Simulation summary

We ran PBEsol, with HSE06's band energies on AgCuAl₂Te₄ [I4̄] and found that its n-type weighted mobility is 91 cm2/V·s and its electron mobility along the c axis of a tetragonal, trigonal or hexagonal crystal is 1600 cm2/V·s.